H-terminated 4H-SiC(0001) (one H per surface Si atom), etch step (*C)SiH3 + H(g) → *C• + SiH4(g) (H• breaking the last Si-C back bond, from the Si side; once the site has reacted with 2 H2), A_cell = 0.98 nm² by RPBE//r²SCAN+rVV10 (remark: not checked against measurements; may include the relief of strain in an etched pit; on the hexagonally stacked one of this polytype's two terraces; other bonds change too) → reaction energy (from the separated reactants to the separated products) -2.81 eV, reaction energy (from the separated reactants to the adsorbed products, before desorption) -2.68 eV, desorption energy of the gaseous product -0.13 eV
hydroxylated monoclinic HfO2(001), with 7.6 bridging OH per nm², after adsorbing 3.8 HCl per nm², 1.05 nm² cell by r²SCAN+rVV10 → mean Bader charge before the modification (surface O bonded to 1 H of the added atoms) -1.28 e, mean Bader charge after the modification (surface O bonded to 1 H of the added atoms) -1.29 e, mean length of the intact back bonds to Hf before the modification (surface O bonded to 1 H of the added atoms) 1.985 Å, mean length of the intact back bonds to Hf after the modification (surface O bonded to 1 H of the added atoms) 2.076 Å
diamond cubic Si (space group Fd-3m), interstitial Y, charge 0, spin 3/2, about Td symmetry, nucleus: Si with 4 Si at 2.33 to 2.35 Å, 4.56 Å from the atom with the most spin, mean of 12 alike by DFT-HSE06 (remark: the ground state is unsure; probably depends on the cell's size) → net spin on the atom (in its Voronoi cell) 0.018 electrons, net s spin on the atom (in its PAW sphere) 0.002 electrons, net p spin on the atom (in its PAW sphere) -0.002 electrons, net d spin on the atom (in its PAW sphere) 0.003 electrons
diamond(111), with one H on each top C atom, etch step (*C)3CH + H2O(g) → (*C)3C(OH) + H2(g) (H2O replacing H), 0.88 nm² slab cell by transition-state theory on rev-vdW-DF2//r²SCAN+rVV10 (remark: r2SCAN+rVV10 missed its lab check on barriers) → log10 of the rate of crossing the barrier in s⁻¹ (from the gas at 1 Torr, per free site, 25 °C) -56.0, log10 of the rate of crossing the barrier in s⁻¹ (from the gas at 1 Torr, per free site, 250 °C) -29.9, log10 of the rate of crossing the barrier in s⁻¹ (from the gas at 1 Torr, per free site, 600 °C) -15.7, log10 of the rate constant of crossing the barrier in s⁻¹ (from the adsorbed state, 25 °C) -49.2
bare RuAl(110), Cl atom (bonded to Al and 2 Ru of the surface; one of 3 alike) of reacted SiMeCl3 (split into CH3Si (on Al and Ru) and 3 × Cl (on Al and Ru)), coverage 1.00 per nm² by r²SCAN ΔSCF on r²SCAN+rVV10 geometries (remark: not checked against measurements; other products may be lower) → core-level Cl 2p3/2 binding-energy shift (relative to Cl bonded to Si in gaseous SiMeCl3, after adding the adsorbate-free surface's work function) -2.64 eV, initial-state part of the Cl 2p3/2 shift (relative to Cl bonded to Si in gaseous SiMeCl3, after adding the adsorbate-free surface's work function) 0.65 eV, final-state (screening) part of the Cl 2p3/2 shift (relative to Cl bonded to Si in gaseous SiMeCl3, after adding the adsorbate-free surface's work function) -3.29 eV
InN, Na atom occupying an In lattice site, Δμ_i = 0 for all elements, relative to the elemental phases by DFT-HSE06 (remark: an unsure finite-size correction; not checked against measurements) → formation energy with Fermi level in mid gap 3.92 eV, most stable charge with Fermi level in mid gap 0.00 e, formation energy with Fermi level at valence band top (charge 0) 3.92 eV, formation energy with Fermi level at valence band top (charge -1) 4.48 eV
amorphous SiO2 (4.1 OH/nm²), etch step (*O)2SiF2 + H2O(g) → (*O)SiF2(OH) + *OH (H2O breaking the Si-O back bond; once the site has reacted with 1 HF), bonded neighbors of one Si in the initial state: F (1.57 Å), F (1.58 Å), O (1.59 Å), O (1.61 Å), lateral cell area 1.45 nm² by ωB97M-V//r²SCAN+rVV10 with a CCSD(T) cluster correction (remark: r2SCAN+rVV10 missed its lab check on barriers; one patch of a glass that a learned potential made; one site of one small amorphous model; the surface is metastable, as it has a lower form) → activation barrier (from the adsorbed state) 1.43 eV, transition-state energy (relative to the separated reactants) 0.77 eV, reverse barrier 0.86 eV
the gas-phase reaction BBr3 + HF → BFBr2 + HBr by transition-state theory on PBE0-D3(BJ) (remark: not checked against measurements; the barrier from the reactants' complex may be much higher) → log10 of the rate per molecule in s⁻¹ under 100 Pa of the co-reactant (200 °C) -2.4, log10 of the rate per molecule in s⁻¹ under 100 Pa of the co-reactant (300 °C) -1.5, log10 of the rate per molecule in s⁻¹ under 100 Pa of the co-reactant (400 °C) -0.8
Mo(NH2) bound to the (001) face of β-Mo2N terminated by both molybdenum and nitrogen by optB88-vdW//rev-vdW-DF2 (remark: the same calculation in rev-vdW-DF2 missed its lab check) → formation energy (against Mo(s), NH3(g) and H2(g)) 0.44 eV
organosilicate glass (SiCOH) with CH3/Si = 1 (Si22C22O33H66 model), one CO molecule by rev-vdW-DF2 on r²SCAN+rVV10 geometries (remark: not checked against measurements; the glass is a bond-switching model) → solution energy at the lowest site (from the free gas, negative if bound, median over 5 cells) -0.20 eV
the reaction Ru(tmm)(CO)* → Ru(CO)* + tmm* on Ru(0001), tmm: trimethylenemethane by rev-vdW-DF2 (remark: this method missed its lab check; close to its periodic image, so may depend on the cell's size) → activation barrier from the adsorbed reactant 0.73 eV
one Mn atom on free-standing pristine monolayer InSe, at the transition state for passing through by r²SCAN+rVV10 (remark: the top is a crossing of two electronic states) → distance from the sheet's mid-plane 1.42 Å, Bader charge of Mn 0.68 e, shortest Mn-Se distance 2.44 Å, shortest Mn-In distance 2.57 Å, deformation energy of the sheet 2.15 eV
SiCl2 surface species on a NbSi2(10-12) slab with silicon termination by RPBE//rev-vdW-DF2 (remark: the same calculation in rev-vdW-DF2 missed its lab check on binding energies) → harmonic free energy of adsorption at 10 Pa (200 °C) -0.14 eV, harmonic free energy of adsorption at 10 Pa (300 °C) 0.11 eV, harmonic free energy of adsorption at 10 Pa (400 °C) 0.36 eV
gaseous IrCl(CO)3, name: tricarbonylchloroiridium by ωB97X-D3(BJ) → Hirshfeld charge on the Ir atom 0.03 e, Hirshfeld charge on the Cl atom -0.27 e, least positive Hirshfeld charge on one carbonyl ligand 0.00 e, most positive Hirshfeld charge on one carbonyl ligand 0.12 e
InGaZnO4 (space group P2/m), Sn atom occupying an In lattice site neighboring a Zn vacancy, Ga and Zn ordered in rows, charge 0, spin 1/2, on the In site with 6 O at a mean 2.19 Å, about C1 symmetry, nucleus: Ga with 4 O at 1.82 to 1.89 Å, 2.41 Å from the atom with the most spin by DFT-HSE06 (remark: this charge is never the stable one) → quadrupole coupling eQVzz/h of ⁶⁹Ga -19.4 MHz, field-gradient asymmetry η 0.66, net spin on the atom (in its Voronoi cell) -0.005 electrons, net s spin on the atom (in its PAW sphere) -0.003 electrons, net p spin on the atom (in its PAW sphere) -0.005 electrons, net d spin on the atom (in its PAW sphere) 0.002 electrons
In3AlAs4 (space group P-43m), Cu on Al's site, an ordered alloy by r²SCAN+rVV10 (remark: this charge state isn't settled) → Bader charge of the Cu atom (defect charge 0) 0.31 e
MgO (space group Fm-3m), C on O's site, neutral, 2 unpaired electrons by HSE06 (partly with r²SCAN force constants) + T-matrix and Boltzmann transport (remark: the same calculation in r2SCAN missed its lab check; leaves out scattering by the defect's spin or reorientation; the change in the bonds probably reaches beyond the atoms calculated) → threshold defect concentration (lowering the lattice thermal conductivity at 300 K by 10%) 5.4e+19 cm⁻³, threshold defect concentration (lowering the lattice thermal conductivity at 300 K by 50%) 8.1e+20 cm⁻³
gas-phase reaction CH3C(CH2)NC(CH3)NC(CH3)CH3 → CH3C(CH2)NCCH3 + CH3C(CH3)N by CCSD(T)//PBE0-D3(BJ) (remark: not checked against measurements) → reaction enthalpy at 298 K 329.6 kJ/mol
clean (0001) face of Al2O3 in the alpha phase, C atom (bonded to 3 H and C; C-C 1.48 Å) of intact adsorbed acetylacetone (enol), adsorbed at an areal density of 0.73/nm² by HSE06 ΔSCF on r²SCAN+rVV10 geometries (remark: at best metastable, as a reacted form is lower) → core-level C 1s binding energy (from the vacuum level of the adsorbate-free surface, calibrated to one measured line) 290.74 eV
HNMe2 adsorbed on TiN(111), with a full layer of NH in the places of the next N, 1.08 intact molecules per nm² by RPA@PBEsol//r²SCAN+rVV10 (remark: not checked against measurements; an idealized termination) → adsorption energy (negative if bound) -0.32 eV
gas-phase dissociative ionization e⁻ + Ga(OiPr) → Ga⁺ + OiPr + 2 e⁻ by r²SCAN-D4//ωB97X-D3(BJ) (remark: not checked against measurements) → thermochemical threshold energy at 0 K 10.19 eV
adsorbed layer of SiCl on Si-terminated NiSi2(111), slab cell with a surface area of 1.15 nm² by rev-vdW-DF2 (remark: the surface itself rearranges; at best metastable in rev-vdW-DF2) → work function (11.3 per nm²) 5.60 eV, mean Bader charge per adsorbate (11.3 per nm²) 0.03 e
single Mo adatom at a close-packed step of fcc Co(100) by r²SCAN+rVV10 (remark: the adatom is metastable, as it's lower once it enters or rearranges the surface) → energy at the step's foot relative to the terrace -0.872 eV
decomposition of chemisorbed or physisorbed Al(CH3)Cl2 to surface-bound Al(CH3)Cl and Cl on Al/Ir-terminated IrAl(110) by optB88-vdW//rev-vdW-DF2 (remark: this method puts whole depositions too far uphill) → reaction energy (each species adsorbed separately) 0.08 eV
gaseous BrF, name: bromine monofluoride by ωB97M-V//ωB97X-D3(BJ) → Br 4p share of the orbital emptied by vertical ionization 86 %, F 2p share of the orbital emptied by vertical ionization 14 %, root-mean-square radius of the orbital emptied by vertical ionization 1.3 Å
adsorbed SiCl2 on the Si0.5Ge0.5(100)-2×1 surface with singly H-terminated dimers (one H per dimer atom), 0.82 intact molecules per nm² by r²SCAN+rVV10 (remark: not checked against measurements; one random arrangement of the alloy; at best metastable, as a reacted form is lower in r2SCAN+rVV10) → adsorption energy (negative if bound) -0.70 eV
missing O atom with F added, near the boundary of amorphous SiO2 on amorphous InGaZnO4 (model 2), d_int = 6.6 Å (in a-InGaZnO4, from interface #1) by DFT-r2SCAN (remark: one site in one model; not checked against measurements) → binding energy (positive if bound) relative to a free F atom (charge +1 before and after) 6.50 eV, binding energy (positive if bound) relative to a free F atom (Fermi level at the CBM of amorphous InGaZnO4) 6.11 eV
hexagonal GeO2, Ge vacancy, most favourable atomic arrangement for each defect charge by DFT-HSE06 (remark: depends on the cell's size; not checked against measurements) → change in formation energy at a hydrostatic volume change of -1.5% (charge -2, Fermi level at the valence band top) -119 meV, change in formation energy at a hydrostatic volume change of +1.5% (charge -2, Fermi level at the valence band top) 114 meV, change in formation energy at -2% biaxial strain in the (001) plane (charge -2, Fermi level at the valence band top) -383 meV, change in formation energy at +2% biaxial strain in the (001) plane (charge -2, Fermi level at the valence band top) 305 meV, change in formation energy at -1% strain under uniaxial stress along [100] in the most favourable orientation (charge -2, Fermi level at the valence band top) -171 meV, change in formation energy at +1% strain under uniaxial stress along [100] in the most favourable orientation (charge -2, Fermi level at the valence band top) -80 meV
Sc–Cu pair (neutral atoms, isolated), zero of energy at infinitely separated atoms, lowest electronic state obtained by scalar-relativistic Hartree-Fock (remark: not checked against measurements) → interaction energy (1.1 Å apart) 48.99 eV, interaction energy (1.2 Å apart) 31.96 eV, interaction energy (1.3 Å apart) 21.31 eV, interaction energy (1.4 Å apart) 14.65 eV, interaction energy (1.5 Å apart) 10.41 eV, interaction energy (1.6 Å apart) 7.496 eV
the reaction cyclo[C(CHC)CHCHCHCH]* + O* → cyclo[C(CC)CHCHCHCH]* + OH* on Mo(110) by rev-vdW-DF2 → C-H distance in the transition state (breaking bond) 1.63 Å, H-O distance in the transition state (forming bond) 1.22 Å, magnitude of the transition state's imaginary frequency (rigid slab) 1476 cm-1, net Bader charge on the adsorbate in the transition state -2.61 e, zero-point correction to the forward barrier -0.14 eV
amorphous HfO2 on an amorphous Al2O3 substrate, O atom (bonded to 3 Hf at 2.06 to 2.12 Å; 1.5 Å from the defect's centre; 5.9 Å into the amorphous HfO2 from the interface) at interstitial H (charge +1; 4.7 Å into the amorphous HfO2 from the interface) in a stack by HSE06 ΔSCF (remark: atoms' shifts narrowly missed their lab check; one small model of the interface) → core-level O 1s binding-energy shift (relative to the same atom without the defect) 0.47 eV
polar orthorhombic (Pca21) ZrO2 with Nb on 3.12% of the cation sites and N on 1.56% of the anion sites, stress-free, one quasi-random Zr31NbO63N cell, uniform polarization reversal with the polar and spacer layers swapping roles by DFT-PBEsol (remark: not checked against measurements; another path to the same state is lower) → switching barrier 103.0 meV per formula unit